Calculated properties

polar orthorhombic (Pca21) ZrO2 with Gd on 12.5% of the cation sites, Si on 6.25% of the cation sites and compensating vacancies on 3.12% of the O sites, stress-free, one quasi-random Zr26Gd4Si2O62 cell, lowest unconstrained path found for polarization reversal in 32 formula units | r²SCAN+rVV10 (remark: the polar phase is strongly distorted; 4f levels left out) | volume per cation site (at the transition state): 34.38 Å³ | calculated band gap (at the transition state): 3.44 eV
SiCl4 + bare siloxane-terminated α-quartz SiO2(0001) system, molecular adsorption, coverage 0.70 nm⁻² | HSE06-D3//r²SCAN+rVV10 (remark: not checked against measurements) | adsorption energy (negative if bound): -0.46 eV
amorphous In-Ga oxide (In:Ga = 1:5), Ga atom (bonded to 5 O; to 6 O without the defect; 2.47 Å from the defect) at interstitial H (charge -1; as a hydroxyl; nearest metals Ga at 2.5 Å, In at 2.5 Å, Ga at 2.5 Å, Ga at 2.8 Å and In at 2.9 Å) | r2SCAN meta-GGA (remark: not checked against measurements; a learned potential made the glass; metals trap two of the electrons, and in HSE06 such forms are almost never as stable as charge +1; without the cell's charged background, about 0.2 eV higher per unit of positive charge; with the core hole its sign may differ) | initial-state Ga 1s binding-energy shift (relative to its element's mean in the defect-free film): -0.20 eV | initial-state Ga 1s binding-energy shift (relative to the same atom without the defect): 0.03 eV
vacuum-separated HfO2 (100) slab containing 5 cation planes and constructed from the nonpolar orthorhombic structure (space group Pbcn), indexed with a = 4.9 Å, b = 5.7 Å, c = 5.2 Å, no adsorbates | one-shot HSE06 on r²SCAN+rVV10 orbitals and geometries (remark: this method missed its lab check; the k-mesh can miss a band edge) | ionisation energy (from the bulk band edge, mean of both faces): 8.88 eV